First-principles data

Task: estimate the r²SCAN result for the Pb_W defect in hexagonal Ta2WMoN4 (tantalum tungsten molybdenum nitride) (space group #187) (on 1 of 4 sublattice sites) (remark: doubtful: it includes the strain energy of another functional's geometry).
Answer: substitution energy E_sub 6.50 eV